LAK on r²SCAN geometries predicts that an O atom (bonded to 3 In and 2 Ga; 2.93 Å from the defect) at interstitial H (charge +1; as a hydroxyl; nearest metals Ga at 2.6 Å, In at 2.7 Å, In at 2.8 Å, In at 2.8 Å and Ga at 3.1 Å) in amorphous In-Ga oxide (In:Ga = 2:1) (remark: such values missed their lab check; a learned potential made the glass) has a ¹⁷O quadrupolar coupling constant C_Q of -2.19 MHz.